DFT results

Within r²SCAN+rVV10, H2 adsorbed on a-Al₂O₃/O-Co(CO)₂* with 7.2 OH nm⁻², formed via O-H* + CoCp(CO)2 → O-Co(CO)₂* + CpH (1.11 nm² cell) (remark: one patch of a glass that a learned potential made; the slab has a lower form) is found to have a shortest distance from the molecule's H to the surface's Co of 2.82 Å and a net Bader charge of the adsorbed molecule of -0.01 e.